First-principles data

DFT-HSE06 gives a (100)-oriented Nb2Se surface (C2/m, monoclinic) (6.9 Å film) (remark: doubtful: it includes the strain energy of another functional's geometry) a surface energy of 1.02 J/m2.
DFT-r2SCAN predicts that the (10-10) surface of LaRh2NiGa4 (R-3m) (6.0 Å film) has a surface energy of 1.55 J/m2.
DFT (LDA) predicts that a (001)-oriented PtHfGe surface (Pnma, orthorhombic) (7.6 Å film) (remark: doubtful: it includes the strain energy of another functional's geometry) has a surface energy of 2.32 J/m2.
DFT-HSE06 gives the (11-20) surface of RbGeO6I (P312) (7.6 Å film) a surface energy of 0.84 J/m2.
PET-MAD-S 1.6 (machine-learned potential) gives the (11-20) surface of SrMg2Zn2In2 (R-3m) (11.5 Å film) a surface energy of 0.74 J/m2.
N12 gives a (001)-oriented ordered Cd0.8Hg0.2O surface (I4/m, tetragonal) (9.4 Å film) (remark: doubtful: it includes the strain energy of another functional's geometry) a surface energy of 0.55 J/m2.
DFT-HSE06 predicts that a (001)-oriented Ti2BN surface (Cmcm, orthorhombic) (9.0 Å film) (remark: doubtful: it includes the strain energy of another functional's geometry) has a surface energy of 2.99 J/m2.
DFT-HSE06 gives a (001)-oriented Nb2Ti2C3 surface (C2/m, monoclinic) (5.3 Å film) (remark: doubtful: it includes the strain energy of another functional's geometry) a surface energy of 2.68 J/m2.
DFT-r2SCAN predicts that a (101)-oriented scheelite NbLaO4 surface (9.7 Å film) has a surface energy of 1.03 J/m2.
DFT-r2SCAN predicts that a (001)-oriented Al6CoRh2Ru3 surface (Immm, orthorhombic) (6.3 Å film) has a surface energy of 2.37 J/m2.
r2SCAN+rVV10 gives a (10-10)-oriented Sn3NiPt2La3 surface (P-62m, hexagonal) (6.6 Å film) a surface energy of 1.36 J/m2.
DFT-r2SCAN gives a (11-20)-oriented GaAuS2 surface (R-3m, rhombohedral) (7.2 Å film) a surface energy of 0.17 J/m2.
DFT-PBEsol predicts that the (110) surface of Ba4MgIn (P4/mmm) (12.0 Å film) has a surface energy of 0.43 J/m2.
DFT-PBEsol predicts that the (010) surface of SrMgAgAl2 (Imm2) (4.5 Å film) has a surface energy of 0.89 J/m2.
PET-OMat-S (machine-learned potential) gives a (100)-oriented Hg4MgSTe4 surface (Imm2, orthorhombic) (9.1 Å film) a surface energy of 0.14 J/m2.
PET-OMat-S (machine-learned potential) predicts that a (11-20)-oriented Al3AgNi2 surface (P3m1, trigonal) (6.9 Å film) has a surface energy of 1.24 J/m2.
DFT-r2SCAN predicts that a (001)-oriented GaAu6Mg5 surface (Immm, orthorhombic) (13.9 Å film) has a surface energy of 0.92 J/m2.
PET-OMAD-S (machine-learned potential) gives a (110)-oriented Zn3La2Ba surface (P4/mmm, tetragonal) (10.7 Å film) a surface energy of 0.58 J/m2.
DFT (LDA) gives a (100)-oriented Pd2W surface (Immm, orthorhombic) (4.1 Å film) (remark: doubtful: it includes the strain energy of another functional's geometry) a surface energy of 3.00 J/m2.
HSEsol+SOC predicts that a (101)-oriented TiHfSi surface (P4/nmm, tetragonal) (9.9 Å film) (remark: doubtful: it includes the strain energy of another functional's geometry) has a surface energy of 2.88 J/m2.
PET-OMat-S (machine-learned potential) predicts that the (001) surface of Fe5Co6Si (Immm) (5.9 Å film) has a surface energy of 2.40 J/m2.
DFT-HSE06 gives the (010) surface of AcLaS4 (Cm) (7.7 Å film) a surface energy of 0.60 J/m2.
r2SCAN+SOC predicts that a (100)-oriented AuPtW surface (P4/nmm, tetragonal) (6.9 Å film) has a surface energy of 2.28 J/m2.
r2SCAN+SOC predicts that a (10-10)-oriented Cu2Pt3 surface (P-3m1, trigonal) (4.7 Å film) (remark: doubtful: it includes the strain energy of another functional's geometry) has a surface energy of 2.10 J/m2.
DFT-r2SCAN gives the (0001) surface of CaMg3Cu3 (P63/m) (4.2 Å film) a surface energy of 0.91 J/m2.
DFT-HSE06 gives a (010)-oriented GaCuZr surface (Pnma, orthorhombic) (6.2 Å film) (remark: doubtful: it includes the strain energy of another functional's geometry) a surface energy of 1.92 J/m2.
DFT-PBEsol predicts that the (100) surface of BaPd2Ag4 (I4/mmm) (3.5 Å film) has a surface energy of 1.18 J/m2.
DFT-r2SCAN gives a (110)-oriented LiKO surface (Cmce, orthorhombic) (12.8 Å film) a surface energy of 0.52 J/m2.
PET-MAD-S 1.6 (machine-learned potential) gives a (10-10)-oriented CuAuRh2Sc4 surface (R-3m, rhombohedral) (6.6 Å film) a surface energy of 1.63 J/m2.
BEEF-vdW predicts that the (11-20) surface of BaTa2O6 (P-31m) (8.0 Å film) (remark: doubtful: it includes the strain energy of another functional's geometry) has a surface energy of 0.84 J/m2.
r2SCAN+SOC gives a (110)-oriented Zr3Sc2C4 surface (C2/m, monoclinic) (12.5 Å film) (remark: doubtful: it includes the strain energy of another functional's geometry) a surface energy of 2.89 J/m2.
SOGGA gives the (11-20) surface of InGa3PAs3 (R3m) (4.0 Å film) (remark: doubtful: it includes the strain energy of another functional's geometry) a surface energy of 0.53 J/m2.